compound & system & method & shortest Sc-Cu distance from the solute [Å] & Bader charge of the Sc solute [e] & Voronoi volume of the Sc solute [Å³] \\
\hline
Sc at the Σ5 (001) twist grain boundary in fcc Cu & most stable site, one solute atom per 0.64 nm² & r²SCAN & 2.69 & 1.58 & 14.3 \\